Calculated properties

compound  space group  method  elastic Debye temperature [K]
TaNbSb2O10  Amm2  GGA-PBEsol  301.8
Ba2SnO4  Fddd  GGA-PBEsol  239.8
CsRbZn2Sb2  P-3m1  GGA-PBEsol  198.9
HfIn2Zn  I-4m2  HISS  282.2
Tl3IBr2  Immm  GGA-PBEsol  102.7
YAuAgIn  F-43m  GGA-PBEsol  201.3
WMoN2  P3m1  HSE06 hybrid DFT  412.4
ZnCd4S4Te  I-4  HSE06 hybrid DFT  227.3